DFT results

Q: What does PET-MAD-S 1.6 (machine-learned potential) give for Pt$_{2}$CuZn (Fm$\bar{3}$m)?
A: The ΔE$_{f}$ is -0.42 eV/atom.

Q: What does DFT-LDA give for Hf$_{3}$Zr$_{3}$AuSn (R3) (remark: doubtful: it includes the strain energy of another functional's geometry)?
A: The ΔE$_{f}$ is -0.37 eV/atom.